Computed values

formula, space group, case, method, result
hexagonal La2O3, P-3m1, "neutral La interstitial, 30-atom cell, La-rich", PBEsol, defect formation energy 4.72 eV
ScBi2FeO6, R3, "Sn substituting for Bi (site 2 of 2), 1 in 6", PBEsol, lattice constant a 5.589 angstrom; unit-cell edge length c 14.17 angstrom; average distance from the dopant site to its 6 nearest neighbors 2.140 angstrom; ΔV/V (per-atom volumes) -1.240 %